First-principles data

Compound & Space group & Case & Method & Remark & Result \\
\hline
single interstitial W atom in a-TiO2 & - & in the +6 charge state, mean over the most stable site of each cell & r2SCAN & this method missed its lab check; a learned potential made the glass & shortest W–X distance (X = any atom) 1.75 Å \\
C & Fd-3m & W on C's site at the 90° Shockley partial, Burgers vector 1/6⟨112⟩, line along ⟨110⟩, glide plane (111), core structure: glide set, with the double-period reconstruction, one defect per 10.1 Å of line & r2SCAN & - & nearest-neighbor distance of W at the dislocation core, charge state 0 1.77 Å; net atomic charge of W at the dislocation core from Löwdin population analysis, charge state 0 0.92 e; lowest-energy site to core center distance (q = 0) 0.1 Å; excess Voronoi volume, in the undecorated dislocation core, of the lowest-energy site for defect charge 0 3.7 % \\